Simulation summary

formula	space group	case	functional	remark	result
amorphous-phase Na₂Si₂O₅	-	reaction Si-O + HF → Si-F + H-O of one molecule with one Si-O bond, mean over 3 typical bonds	r2SCAN on r2SCAN+rVV10 geometries	the same calculation in r2SCAN+rVV10 missed its lab check on reaction energies; a learned potential made the glass; the search is unsure in glasses with a metal	reaction energy ΔE referenced to the isolated molecule and the bare glass, negative if favorable -0.01 eV
vacant O site near the boundary between Al₂SiO₅ and GaN(0001)	-	0.8 Å into the amorphous Al2SiO5 from interface 1, the Ga face, (0001), of GaN against Al2SiO5, total charge 0, reaction: the O vacancy + H2 → 2 H on its cations	r2SCAN+rVV10	one path at one site in one model; not checked against measurements	saddle-point energy relative to the neutral site and H₂ at infinite separation 1.20 eV; final-state energy on the reaction path, measured from the unreacted neutral site and isolated H₂ 0.04 eV
amorphous oxide with a metal composition of In:Ga:Zn = 5:1:3	-	Zn atom (neighbours O at 1.88, 1.89 and 2.02 Å; nearest metal Zn at 2.97 Å; 2.39 Å from the defect) at an O vacancy (charge +2; the missing O was bonded to 2 In and 2 Zn; nearest metals Zn at 2.4 Å, In at 2.6 Å, Zn at 2.6 Å, In at 2.7 Å and In at 3.3 Å)	HSE06 on r2SCAN geometries	such values missed their lab check; a learned potential made the glass; includes a lasting rearrangement of the glass	C_Q (e²qQ/h) of ⁶⁷Zn 49.9 MHz; ηQ 0.74
Co(CO)3(NO) adsorbed on Co/Si-terminated CoSi(100) precovered with 4.3 I per nm²	-	1.17 nm² cell	rev-vdW-DF2	this method missed its lab check on clean surfaces; the surface itself rearranges; an adsorbed state may be short-lived; a pose with a barely broken bond is lower; it may split as it lands	change in adsorbate binding energy from the clean surface (positive = weakened, negative = strengthened) 0.19 eV
ZnSe (F-43m) with Li on 6.25% of the Zn sites (1.4×10²¹ cm⁻³)	-	periodic array of neutral dopants, at the undoped r2SCAN lattice, no spin-orbit coupling	LAK on r2SCAN geometries	not checked against measurements	Fermi level depth below the valence band maximum (undoped host, rigid-band approximation, same hole concentration) 0.220 eV; density of states at EF with the host bands unperturbed and EF shifted to give the same hole concentration 9.7e+21 per eV per cm³
fluorinated monoclinic ZrO2(-111), with 18.0 F per nm²	-	reaction Zr* + 4 F* + 2 CF3COOH(g) → Zr vacancy + ZrF2(CF3COO)2(g) + 2 HF(g) at a top Zr atom (originally bonded to 6 F; already out on the surface, 6.4 Å from its lattice site), in a rebuilt form of the surface, 1.33 nm² cell	r2SCAN+rVV10	this method missed its lab check on which materials etch; the surface has many rebuilt forms, and lower ones may exist; the surface is metastable, as it has a lower form	overall reaction energy, normalized per atom removed 2.97 eV
reaction Ni(Cp)* → Ni* + (Cp)* on Al-terminated Ni2Al3(10-11)	-	-	RPBE//rev-vdW-DF2	this method puts whole depositions too far uphill	energy of reaction with all species adsorbed separately 0.89 eV
SiC	No. 186	In replacing Si at an edge-type threading dislocation with an a-type Burgers vector, 4H polytype, Burgers vector 1/3⟨11-20⟩, line along [0001], glide plane (1-100), lowest core structure found, one defect per 10.1 Å of line	r2SCAN meta-GGA	this method missed its lab check in Si; may not be converged with the cell's size; a better reconstructed core would probably bind less	binding energy to the dislocation (positive = attractive) at a Fermi level 0.69 eV above the VBM 3.43 eV; binding energy to the dislocation (positive = attractive) at a Fermi level 1.38 eV above the VBM 3.09 eV
2H-MoTe₂	No. 194	hydrogen in an interstitial position (Hᵢ), in the growth that favours it most, with chemical potentials relative to the elements of -0.71 eV for H	r2SCAN+rVV10 with HSE06 band edges	not checked against measurements	E_form at the VBM (q = +1) 0.42 eV; E_form at the VBM (q = 0) 1.41 eV; E_form at the VBM (q = -1) 2.74 eV; defect formation enthalpy with the Fermi energy at midgap 1.02 eV
α-In₂Se₃-type monolayer of AlInSe₂Te with Se-Al-Te-In-Se stacking from the bottom	-	the polar form is the one with its fourfold metal below, in a form with sixfold metals and the middle anion off-centre, on the polar form's lattice	r2SCAN+rVV10	not checked against measurements	total energy minus that of the polar structure -0.87 meV per 5-atom cell
the first intermediate in the aqueous cleavage of the Si-O bond of Si(OSiH3)(OH)F-OSiH3 (a cluster model of SiO2) by HF2⁻ with NH4⁺	-	3 further explicit waters, etchant at 1 mol/L, its parts already together, associative path; at this point: adduct	B3LYP-D4/C-PCM	-	Si-O bond distance (bond to the leaving group) 1.673 angstrom
amorphous oxide of In and Ga in the atomic ratio 1:2	-	In atom (bonded to 5 O; 3.45 Å from the defect) at interstitial H (charge -1; as H on metal; nearest metals In at 1.8 Å, Ga at 2.3 Å, Ga at 2.5 Å, In at 3.0 Å and In at 3.1 Å)	r2SCAN meta-GGA	such values missed their lab check, which had only other elements; a learned potential made the glass; usually not the lowest form at this charge	nuclear quadrupole interaction constant C_Q(¹¹⁵In) 330 MHz; ηQ 0.86
N(CH₃)₂-precovered Mo(110) (4.5 N(CH₃)₂ per nm²) with adsorbed CH₃CHOH	-	1.12 nm² cell	RPBE//rev-vdW-DF2	the same calculation in rev-vdW-DF2 missed its lab check on clean surfaces; the layer rearranges into a higher form than its reference, and a lower one may exist	formation energy taking CH₄(g), H₂O(g) and H₂(g) as reference states 3.63 eV; change in adsorbate binding energy from the clean surface (positive = weakened, negative = strengthened) 1.49 eV
Cl/Si(100)-(2×1) (two Cl per dimer, one on each atom)	-	one impact of a neutral 25 eV Xe atom, incident along the normal, on a line that passes 1.91 Å from Si 1.2 Å below the top and 0.14 Å from Si 2.5 Å below the top, slab at 0 K, depths below the host's highest atom, negative above it	r2SCAN molecular dynamics	one trajectory, not a mean	slab KE at t = 1.3 fs 0.00 eV; slab KE at t = 11.6 fs 0.00 eV; slab KE at t = 22.3 fs 0.01 eV; slab KE at t = 33.2 fs 0.07 eV; slab KE at t = 44.5 fs 0.47 eV; slab KE at t = 56.1 fs 1.45 eV
GaN	-	complex of a phosphorus-for-nitrogen substitution and lithium in an interstitial position (P_N–Liᵢ), charge +1, atom: Li with 3 N at 1.98 to 1.99 Å, 6 Ga at 2.34 to 2.45 Å and 1 P at 2.54 Å, part of the defect	HSE06 ΔSCF on r2SCAN geometries	such values missed their lab check, which had only other elements	Li 1s core-level binding energy shift relative to substitutional Li on the Ga site in charge state -2 3.89 eV
monoclinic HfO₂	No. 14	complex of a calcium-for-hafnium substitution and copper in an interstitial position (Ca_Hf–Cuᵢ), charge +2, spin 1/2, about C1 symmetry, nucleus: Hf with 7 O at 2.07 to 2.18 Å, 2.07 Å from the atom with the most spin	r2SCAN on HSE06 geometries	-	Voronoi spin population of the atom -0.017 electrons
tetragonal (P42/nmc) ZrO₂ co-doped with 6.25 at.% Sr and 12.5 at.% Nb (cation basis)	-	stress-free, one quasi-random Zr26Nb4Sr2O64 cell	r2SCAN+rVV10	this method missed its lab check; the tetragonal cell is distorted, and is tetragonal only on average	relative energy (polar Pca2_1 phase = 0) 4.5 meV per formula unit
gaseous VCp	-	name: (cyclopentadienyl)vanadium	binary-encounter-Bethe (BEB) theory on G0W0 levels//ωB97X-D3(BJ)	not checked against measurements	Maxwellian electron-impact ionization rate coefficient at Te = 2 eV 2.3e-15 m³/s; Maxwellian electron-impact ionization rate coefficient at Te = 3 eV 9.9e-15 m³/s; Maxwellian electron-impact ionization rate coefficient at Te = 5 eV 3.9e-14 m³/s; Maxwellian electron-impact ionization rate coefficient at Te = 10 eV 1.5e-13 m³/s
C₆H₆ on a C54 TiSi₂(131) surface terminated by both Si and Ti atoms (indexed with a < b < c)	-	-	rev-vdW-DF2	this method missed its lab check on binding energies	Gibbs adsorption energy within the harmonic approximation at 200 °C and 10 Pa -0.19 eV; Gibbs adsorption energy within the harmonic approximation at 300 °C and 10 Pa 0.07 eV; Gibbs adsorption energy within the harmonic approximation at 400 °C and 10 Pa 0.32 eV
Ge(100)-(2×1) surface made up of H–Ge–Ge–OH dimers with all OH groups on one side of the row	-	band of the Hf-N stretch of N bonded to two C and Hf (mixed with the N-C stretch of CH2 bonded to C and N; the 2nd highest in wavenumber of 3 such; one mode per cell) at the reacting site after the step O-H* + Hf(NEtMe)4 → O-Hf(NEtMe)3* + HNEtMe, 1.3 nm² cell	r2SCAN+rVV10	the product may have lower forms	harmonic vibrational wavenumber ν̃ 517 cm⁻¹; harmonic frequency with H replaced by D 463 cm⁻¹
amorphous-phase TiSi₂O₆	-	one N2 molecule	PBE0-D3(BJ) on r2SCAN+rVV10 geometries	not checked against measurements; a learned potential made the glass	5-cell median of the bottleneck energy on the easiest permeation path through the glass, relative to the permeant in vacuum 1.17 eV; migration barrier from the lowest-energy site to the highest saddle point on the most favorable path through the glass, median across 5 simulation cells 1.42 eV
aqueous species Zr(C₂H₃O₂)₂(H₂O)₄²⁺	-	dodecahedral, singlet, ligand bound by 4 carboxyl O; ligand, in any protonation state: acetate	ωB97M-V/SMD//B3LYP-D4 with no outer waters	-	HOMO energy level (E_HOMO) -11.549 eV; LUMO energy (may be a diffuse state) 0.247 eV; Gibbs energy of solvation in a continuum solvent -883.4 kJ mol⁻¹; dipole moment relative to the centre of mass 13.11 D
the product complex of the gas-phase reaction Al(CH3CH(CH3)O)(CH3)2 + SiCl(OSiH3)3 → Al(CH3CH(CH3)O)(CH3)Cl + Si(CH3)(OSiH3)3	-	singlet; second reactant: a molecular model of a chloride; surface modeled: silica	PBE0-D3(BJ)//ωB97X-D3(BJ)	not checked against measurements	enthalpy at 298 K with respect to the infinitely separated reactants -188.2 kJ mol⁻¹
aqueous cleavage of the Si-O bond of Si(OH)3-OB(OH)3⁻ (a cluster model of borosilicate glass) by HF with HCl	-	3 further explicit waters, etchant at 1 mol/L, its parts already together, associative path	ωB97M-V/C-PCM//B3LYP-D4	this method missed its lab check; in ωB97M-V/SMD it lies below a neighboring minimum, so is no barrier from that side	relative free energy of the second transition structure (H transfer) at 25 °C, with the sum of the isolated reactants set to zero -30.6 kJ mol⁻¹; ΔG‡ of TS4 (H transfer) measured from the separated reactants at 25 °C -35.6 kJ mol⁻¹
bare m-ZrO₂(1̄11)	-	reaction SiCl3* → SiCl2* + Cl* (further dissociation; following Si2Cl6 → SiCl3* + SiCl3*; the grafted Si is bonded to one O of the surface; SiCl3 = trichlorosilyl), 1.33 nm² cell	r2SCAN+rVV10	the saddle covers only part of the step	Bader partial charge of the reacting oxygen atom at the transition state -1.41 e; Bader partial charge of the reacting zirconium atom at the transition state 2.65 e; Bader partial charge of the reacting silicon atom at the transition state 3.08 e; Bader partial charge of the reacting chlorine atom at the transition state -0.75 e
amorphous oxide of In and Zn in the atomic ratio 1:5	-	Zn atom (bonded to 4 O; 3.02 Å from the defect) at interstitial H (charge -1; as a hydroxyl; nearest metals Zn at 2.4 Å, Zn at 2.6 Å, Zn at 2.7 Å, Zn at 2.9 Å and Zn at 3.0 Å)	r2SCAN meta-GGA	not checked against measurements; a learned potential made the glass; it may ionize in a larger cell; metals trap two of the electrons, and in HSE06 such forms are almost never as stable as charge +1; without the cell's charged background, about 0.2 eV higher per unit of positive charge; with the core hole its sign may differ	Zn 1s binding energy shift without final-state effects, relative to the Zn average in the defect-free film -0.07 eV; initial-state zinc 1s core-electron binding energy minus that of the same atom without the defect 0.04 eV
amorphous-phase La₂Si₂O₇	-	reaction La-O + H2 → La-H + H-O of one molecule with one La-O bond, at one 2.64 Å bond picked as typical, with the attacked La bonded to 8 O, and the leaving O to 1 Si and 3 La at angles of 94°, 98° and 113° to the bond	r2SCAN+rVV10	a learned potential made the glass; other bonds change too; the attacked bond doesn't fully break	change in zero-point energy from the isolated gas molecule and empty glass to the transition state 0.18 eV; ΔZPE of reaction (vs. free molecule + bare glass) 0.17 eV
SiO₂ on pseudomorphic Si₀.₇₅Ge₀.₂₅(110) with the in-plane lattice constant of Si	-	Si dangling bond (backed by three Si, a centre of the Pb family) near the interface, 0.9 Å into the Si0.75Ge0.25 from interface 1, total charge 0, reaction: Si-H → bare Si + H in a nearby bond	HISS + transition-state theory with a kT/h prefactor	one path at one site in one model; the same calculation in HSE06 missed its lab check	log10 kf (kf in s⁻¹, ZPE-corrected) at 125 °C -23.7; log10 kf (kf in s⁻¹, ZPE-corrected) at 400 °C -8.5; log10 k_−1 (k_−1 in s⁻¹, reverse step, ZPE-corrected) at 125 °C 1.8; log10 k_−1 (k_−1 in s⁻¹, reverse step, ZPE-corrected) at 400 °C 6.5
aluminum cluster (n = 3) on a bare TaC(100) substrate	-	lowest form found, unreacted with the surface	RPBE	the same calculation in r2SCAN+rVV10 missed its lab check	average adatom–adatom binding energy per atom of the cluster, isolated-adatom reference (positive = attractive) 0.28 eV; detachment energy of one atom to an isolated adatom 0.30 eV; formation energy per metal atom (reference: bulk metal) 0.23 eV; Eb/n relative to isolated gas-phase atoms (positive = bound) 2.93 eV
adlayer of MoCp on Si-terminated Mo5Si3(110)	-	1.01 nm² cell	rev-vdW-DF2	-	eΦ at an adsorbate coverage of 1.0 per nm² 4.37 eV; mean net charge per adsorbate from Bader analysis, coverage 1.0 per nm² 0.24 e; eΦ at an adsorbate coverage of 2.0 per nm² 4.11 eV; mean net charge per adsorbate from Bader analysis, coverage 2.0 per nm² 0.20 e; eΦ at an adsorbate coverage of 3.0 per nm² 3.98 eV; mean net charge per adsorbate from Bader analysis, coverage 3.0 per nm² 0.14 e
clean SrO-terminated (001) surface of tetragonal SrTiO₃	-	etch step COF2(g) → COF (on 1 O and 2 Sr) + F (on 3 Sr and 1 Ti), with the surface's Ti-O, Sr-O and Sr-O parted (COF2 breaking its C-F bond), 1.21 nm² cell	HSE06-D3(BJ)//r2SCAN+rVV10	not checked against measurements	reaction energy referenced to the separated reactants -3.94 eV
cyclo[C(CHCH2)CHCHCHCH] adsorbed on Al-terminated NiAl(100)	-	-	rev-vdW-DF2	this method missed its lab check	E_f (vs. CH₄(g), H₂(g)) 5.05 eV